Simulation summary

We ran r2SCAN+rVV10 on In2TlCs3Br6 in C2/m, no. 12 and found that its electron mass (along a) is 0.43 m_e, its electron mass (along b) is 0.43 m_e and its electron mass (normal to the ab plane) is 0.72 m_e.